Computed values

At the r2SCAN meta-GGA level, the (001) Hg$_2$CdSeO$_6$ surface (P$\bar{1}$, No. 2) (13.9 Å thick film) shows a ⟨d$_{NN}$⟩ of 1.857 Å, a vertical distance between the film's topmost and bottommost nuclei of 12.92 Å and a minimum nearest-neighbour distance of 1.629 Å.
At the r2SCAN meta-GGA level, the (10$\bar{1}$0) Sn$_6$AuNi surface (R$\bar{3}$, No. 148) (9.2 Å thick film) shows a ⟨d$_{NN}$⟩ of 2.596 Å, a vertical distance between the film's topmost and bottommost nuclei of 8.090 Å and a minimum nearest-neighbour distance of 2.455 Å.